DFT results

With r2SCAN meta-GGA, we obtain for Bi3AsTe6 in Pm a crystallographic density D_x of 6.98 g/cm3, an energy relative to competing phases of 21 meV/atom and a cohesive energy per atom of 2.52 eV atom⁻¹.
Calculations on Mg3Hf2In3 in P4/mmm with r2SCAN meta-GGA yield a net spin moment of 0.00 Bohr magnetons per atom.
Calculations on Y3In5 in Cmcm with r2SCAN+rVV10 yield a G of 29 GPa and a Young's modulus E of 77 GPa.
With r2SCAN+U, we obtain for NaNd3MnTi3O12 in P1 a ΔE_f of -3.31 eV atom⁻¹.
With the study of adsorption in BEEF-vdW (on RPBE's structures), we obtain for the Cu3O2 (11-20) surface in R-3m a BEEF-vdW error estimate for E_ads(H) of 0.22 eV.
With r2SCAN meta-GGA, we obtain for Nd3WO6(BO3) in P63 (remark: 4f moments left out) a net spin moment of 0.00 Bohr magnetons per atom.
Calculations on Ba4Bi2O in I4mm with HSE06 hybrid DFT yield a calculated minimum direct band gap of 1.10 eV, a bandgap calculated with spin–orbit coupling (SOC) of 0.52 eV, a crystallographic density D_x of 6.19 g/cm3 and an energy relative to competing phases of -66 meV/atom.
With r2SCAN+U, we obtain for Mn16TiSi15O48 in P1 a maximum atomic magnetic moment μ_max of 4.24 μ_B, a magnetic polarization J of 0.00 T and a ferromagnetic stabilization energy relative to the lowest competing magnetic order of -14 meV per magnetic atom.